| crystal | space group | system | functional | remark | result |
|---|---|---|---|---|---|
| reaction Rh(acac)(cod)* → Rh(CH3C(O)CHC(CH2)O)(cod)* + H* on Rh(211) precovered with 1.1 acac per nm² | - | 1.78 nm² cell, acac: acetylacetonate, cod: 1,5-cyclooctadiene | rev-vdW-DF2 | - | TS C···H distance (bond cleavage) 1.42 Å; absolute value of the transition-state imaginary frequency, frozen slab 777 cm⁻¹; q_ads(TS), net Bader charge -0.45 e; ΔZPE‡ (forward) -0.14 eV |
| bond cleavage in (CH3)2NNH2* yielding CH3N(CH2)NH2* and H* on the (111) facet of Ir after preadsorption of 1.9 C5H4Et per nm² | - | slab cell with a surface area of 1.61 nm² | optB88-vdW//rev-vdW-DF2 | the same calculation in rev-vdW-DF2 missed its lab check on clean surfaces' barriers; the clean surface's cell may differ in width | transition-state destabilization relative to the clean surface, both energies referenced to the gas (positive = less stable) 0.53 eV |
| NbC (niobium carbide) | Fm-3m, #225 | Ca replacing Nb (Ca_Nb) | DFT-r2SCAN | not checked against measurements | heat of solution of calcium (references: bulk Ca and bulk Nb) 2.01 eV |
| a-InGaZnO (In:Ga:Zn = 1:1:2) | - | O atom (bonded to 1 In, 1 Ga and 1 Zn; 3.14 Å from the defect) at an O vacancy (charge 0; the missing O was bonded to 2 In and 1 Ga; nearest metals Ga at 1.5 Å, In at 1.7 Å, In at 2.2 Å, Ga at 3.3 Å and Ga at 3.5 Å) | HSE06 on r2SCAN geometries | such values missed their lab check; a learned potential made the glass | C_Q (e²qQ/h) of ¹⁷O 5.39 MHz |